compound & symmetry & system & functional & remark & result \\
\hline
Pb4Sn2Se5Te & P3m1 & In on the Pb site (InPb) (site 1 of 4), 1 in 12 & r²SCAN & doubtful: the moment doesn't fit the electron count, so bands are partly filled on this k-mesh & total spin moment per cell 0.556 μ_B; largest local magnetic moment (spin contribution) 0.129 μ_B \\
MoIn2SbO8 & Cmmm & neutral O vacancy (next to 2 In and 1 Sb), 24-atom cell & B3PW91 & not the ground state & calculated energy gap between occupied and unoccupied states 1.305 eV; total spin moment per cell 1.992 μ_B; largest local magnetic moment (spin contribution) 0.809 μ_B \\